GGA-PBEsol gives CdIn7Sn [Fmm2] a mean atomic volume of 24.9 A^3/atom. r²SCAN-L gives MgZn3Se2S2 [Cmm2] a mean atomic volume of 22.0 A^3/atom. PET-OMat-S (machine-learned potential) predicts that Ta5Mo [P-3m1] has a mean atomic volume of 17.8 A^3/atom. PBEsol+D3(BJ) predicts that Li9Sb2As [Immm] has a mean atomic volume of 15.1 A^3/atom. HSE predicts that Cs2Rb2Na8AsP3 [Fmm2] has a mean atomic volume of 31.5 A^3/atom. GGA-PBEsol gives IrNiCu2Ag3 [Cm] a mean atomic volume of 13.9 A^3/atom. GGA-PBEsol predicts that Mg8NiPd5Cu2 [P2/m] has a mean atomic volume of 15.2 A^3/atom. GGA-PBEsol predicts that MgHgZn6SeSTe6 [Cm] has a mean atomic volume of 27.4 A^3/atom. GGA-PBEsol predicts that Ru5RhPt2 [P3m1] has a mean atomic volume of 13.8 A^3/atom. PET-OMat-S (machine-learned potential) gives Co2Pt3Ni4 [C2/m] a mean atomic volume of 12.6 A^3/atom. GGA-PBEsol gives Sm2SbO2 [I4/mmm] a mean atomic volume of 20.2 A^3/atom. MACE-MPA-0 (machine-learned potential) gives CePtSi [I4_1md] a mean atomic volume of 21.1 A^3/atom. GGA-PBEsol predicts that Mo2Sb3 [C2/m] has a mean atomic volume of 20.6 A^3/atom. MACE-MPA-0 (machine-learned potential) gives Ti3VN4 [Cmmm] a mean atomic volume of 9.2 A^3/atom. r²SCAN predicts that Nb4Co3 [P6/mmm] has a mean atomic volume of 14.4 A^3/atom. r²SCAN gives Rh3Co5 [P2/m] a mean atomic volume of 12.3 A^3/atom.